Simulation summary

GeO<sub>6</sub>Si<sub>2</sub> [C2/c]; r2SCAN+rVV10; conduction-band density of states effective mass 0.54 m0; m*<sub>DOS</sub>,h 2.82 m0; minimum energy separation to the next conduction band for states near the CBM 2.07 eV; m*<sub>e</sub> along the lightest axis 0.49 m0; effective electron mass m<sub>n</sub>* in the direction of largest mass 0.61 m0; splitting between the spin-up and spin-down conduction band minima 0.00 eV
Cl<sub>4</sub>KTb [P4/nbm]; r2SCAN+rVV10; conduction-band density of states effective mass 1.44 m0; m*<sub>DOS</sub>,h 8.83 m0; minimum energy separation to the next conduction band for states near the CBM 0.49 eV; m*<sub>e</sub> along the lightest axis 0.72 m0; effective electron mass m<sub>n</sub>* in the direction of largest mass 2.18 m0; splitting between the spin-up and spin-down conduction band minima 0.00 eV
Ag<sub>32</sub>Cu<sub>15</sub>Ge<sub>2</sub>O<sub>64</sub>P<sub>15</sub> [P1]; r2SCAN, without spin-orbit coupling, at 300 K; conduction-band density of states effective mass 1.80 m0; m*<sub>DOS</sub>,h 7.61 m0
Ac<sub>3</sub>AgSe<sub>7</sub>Si [P6<sub>3</sub>]; r2SCAN+rVV10, without spin-orbit coupling, at 300 K; conduction-band density of states effective mass 1.36 m0; m*<sub>DOS</sub>,h 2.53 m0
MgS<sub>2</sub>Sr [R-3m]; r2SCAN+rVV10, without spin-orbit coupling, at 300 K; conduction-band density of states effective mass 1.08 m0; m*<sub>DOS</sub>,h 0.72 m0
AlBe<sub>2</sub>CuS<sub>4</sub> [Pmn2<sub>1</sub>]; r²SCAN; conduction-band density of states effective mass 1.75 m0; m*<sub>DOS</sub>,h 2.43 m0; minimum energy separation to the next conduction band for states near the CBM 0.06 eV; m*<sub>e</sub> along the lightest axis 0.37 m0; effective electron mass m<sub>n</sub>* in the direction of largest mass 0.97 m0; splitting between the spin-up and spin-down conduction band minima 0.00 eV
NaGaSe2 [Pna21]; r2SCAN+rVV10, without spin-orbit coupling, at 300 K; conduction-band density of states effective mass 0.24 m0; m*<sub>DOS</sub>,h 1.42 m0
AgO<sub>2</sub>Y [R-3m]; r²SCAN; conduction-band density of states effective mass 0.70 m0; m*<sub>DOS</sub>,h 8.97 m0; minimum energy separation to the next conduction band for states near the CBM 3.14 eV; m*<sub>e</sub> along the lightest axis 0.39 m0; effective electron mass m<sub>n</sub>* in the direction of largest mass 0.98 m0; splitting between the spin-up and spin-down conduction band minima 0.00 eV
Be<sub>2</sub>SSe<sub>3</sub>Zn<sub>2</sub> [Pmn2<sub>1</sub>]; r2SCAN, without spin-orbit coupling, at 300 K; conduction-band density of states effective mass 0.72 m0; m*<sub>DOS</sub>,h 0.92 m0
GeSe<sub>4</sub>Si [I-4]; r2SCAN+rVV10, without spin-orbit coupling, at 300 K; conduction-band density of states effective mass 0.63 m0; m*<sub>DOS</sub>,h 1.76 m0
ZnBe4S5 [P21]; r²SCAN; conduction-band density of states effective mass 0.92 m0; m*<sub>DOS</sub>,h 1.67 m0; minimum energy separation to the next conduction band for states near the CBM 0.06 eV; m*<sub>e</sub> along the lightest axis 0.41 m0; effective electron mass m<sub>n</sub>* in the direction of largest mass 0.62 m0; splitting between the spin-up and spin-down conduction band minima 0.00 eV
NaO<sub>2</sub>Pr [I4<sub>1</sub>/amd]; r2SCAN+rVV10; conduction-band density of states effective mass 0.42 m0; m*<sub>DOS</sub>,h 9.94 m0; minimum energy separation to the next conduction band for states near the CBM 0.32 eV; m*<sub>e</sub> along the lightest axis 0.33 m0; effective electron mass m<sub>n</sub>* in the direction of largest mass 0.47 m0; splitting between the spin-up and spin-down conduction band minima 0.00 eV